DFT results

We ran r2SCAN on MgPd₅In₄ (No. 123) and found that its permittivity at 633 nm (ε1) is -4.9 and its permittivity at 633 nm (ε2) is 4.1.

When Na₂LaYO₄ (No. 10) is calculated with r2SCAN shifted to the HSE06 gap, the refractive index at 589 nm (perpendicular to the bc plane) is 1.79, the refractive index at 589 nm (along b) is 1.90 and the refractive index at 589 nm (along c) is 1.90.

We ran r2SCAN on Mg₄Au₂Ge (No. 166) and found that its states at the Fermi level per eV per atom of its element (Au 5d) is 0.029, its states at the Fermi level per eV per atom of its element (Ge 4s) is 0.052 and its states at the Fermi level per eV per atom of its element (Ge 4p) is 0.27.

We ran r2SCAN on Co₇Zn (No. 225) and found that its plasma frequency is 5.13 eV, its rms Fermi velocity is 3.44 ×10⁵ m/s, its resistivity times mean free path is 10.5 ×10⁻¹⁶ Ω m² and its spin polarisation of current is 65 %.

When Ti5Mn4Al (P4/mmm) is calculated with r2SCAN, the interband ε2 (0.5 eV) is 39, the interband ε2 (0.75 eV) is 36, the interband ε2 (1 eV) is 37, the interband ε2 (1.25 eV) is 27, the interband ε2 (1.5 eV) is 25 and the interband ε2 (2 eV) is 25.

We ran r2SCAN on K₂LaBiO₄ (No. 10) and found that its quadrupole coupling size (Bi) is 75.6 MHz and its highest NQR line (Bi) is 12.2 MHz.

When CaMg₈Zn₄ (No. 139) is calculated with r2SCAN, the states at the Fermi level per eV per atom of its element (Ca 3d) is 0.70 and the states at the Fermi level per eV per atom of its element (Zn 3d) is 0.005.

We ran r2SCAN on ZrFeIn₅ (No. 123) and found that its formation energy is -0.12 eV/atom.

When Y2IrPt3Ga4 (P-4m2) is calculated with r2SCAN, the electrons per atom (filled shells, Ga 4s) is 1.1, the band centre from the Fermi level (filled shells, Ga 4s) is -7.18 eV, the electrons per atom (filled shells, Ga 4p) is 2.3 and the band centre from the Fermi level (filled shells, Ga 4p) is -3.62 eV.

When MgMnRh₂ (No. 123) is calculated with r2SCAN, the shear modulus is 78.8 GPa, the Young's modulus is 202 GPa, the Poisson ratio is 0.28, the density is 8.34 g/cm³, the hydrostatic bulk modulus is 152 GPa and the universal anisotropy index is 0.51.

When C12H14I6N2 (P-1) is calculated with r2SCAN + SOC, the valence spin splitting is 0.00 meV, the valence spin splitting coefficient α is 0.00 eV Å, the conduction spin splitting is 0.00 meV and the conduction spin splitting coefficient α is 0.00 eV Å.

We ran r2SCAN on MgZn₃Sb₃ (No. 148) and found that its mean Bader basin volume (Mg) is 7.5 Å³, its mean Bader basin volume (Zn) is 16.8 Å³ and its mean Bader basin volume (Sb) is 37.6 Å³.